DFT results

Task: estimate the r2SCAN+U+rVV10 result for MnBiKCl6 (P-31c).
Answer: shortest Mn–Cl distance 2.55 angstrom, shortest Bi–Cl distance 2.72 angstrom and shortest K–Cl distance 3.09 angstrom

Task: estimate the DFT-r2SCAN result for Nb4Ta2C3S3 (C2/c).
Answer: shortest Ta–C distance 2.15 angstrom, shortest Nb–C distance 2.21 angstrom and shortest Nb–S distance 2.61 angstrom

Q: What does r2SCAN+U+rVV10 give for In3MnCl5 (I4/mcm)?
A: The shortest Mn–Cl distance is 2.37 angstrom and the shortest In–Cl distance is 3.03 angstrom.

Q: What does DFT-r2SCAN give for Sb3O4F (P2/c)?
A: The shortest Sb–O distance is 1.96 angstrom and the shortest Sb–F distance is 2.34 angstrom.

Q: What does DFT-r2SCAN give for NpPu2As2N2 (C2/m)?
A: The shortest Np–N distance is 2.01 angstrom, the shortest Pu–N distance is 2.37 angstrom and the shortest Np–As distance is 2.86 angstrom.

Q: What does DFT-r2SCAN give for Ga2Ag4Sr (Cmmm)?
A: The Ga–Ga nearest-neighbor distance is 2.55 angstrom, the shortest Ag–Ga distance is 2.63 angstrom and the shortest Sr–Ag distance is 3.43 angstrom.

Q: What does r2SCAN+rVV10 give for Sn4Rb3Cl12 (Im-3)?
A: The shortest Sn–Cl distance is 2.72 angstrom and the shortest Rb–Cl distance is 3.39 angstrom.

Q: What does DFT-r2SCAN give for Y3Al (Pmmn)?
A: The shortest Y–Al distance is 3.21 angstrom and the Y–Y nearest-neighbor distance is 3.25 angstrom.

Q: What does DFT-r2SCAN give for In2KF8 (C2/m)?
A: The F–F nearest-neighbor distance is 1.93 angstrom, the shortest In–F distance is 2.09 angstrom and the shortest K–F distance is 2.79 angstrom.

Task: estimate the r2SCAN+U result for Pu2Pa3O9 (I-4m2).
Answer: shortest Pa–O distance 2.26 angstrom and shortest Pu–O distance 2.38 angstrom

Q: What does r2SCAN+rVV10 give for CdTmCsTe3 (Cmcm)?
A: The shortest Cd–Te distance is 2.78 angstrom, the shortest Tm–Te distance is 3.08 angstrom and the shortest Cs–Te distance is 3.82 angstrom.

Q: What does r2SCAN+rVV10 give for KPbAlCl6 (P312)?
A: The shortest Al–Cl distance is 2.34 angstrom, the shortest Pb–Cl distance is 2.87 angstrom and the shortest K–Cl distance is 3.10 angstrom.

Task: estimate the DFT-r2SCAN result for PbHBrF2 (P2_1/m).
Answer: shortest H–F distance 0.98 angstrom, shortest Pb–F distance 2.57 angstrom and shortest Pb–Br distance 2.99 angstrom

Q: What does DFT-r2SCAN give for AgPbSF (P4/nmm)?
A: The shortest Pb–F distance is 2.53 angstrom and the shortest Ag–S distance is 2.69 angstrom.

Q: What does DFT-r2SCAN give for beta-Ta (P4_2/mnm)?
A: The Ta–Ta nearest-neighbor distance is 2.64 angstrom.

Q: What does DFT-r2SCAN give for Rh2VTa (P4/mmm)?
A: The shortest V–Rh distance is 2.60 angstrom and the shortest Ta–Rh distance is 2.82 angstrom.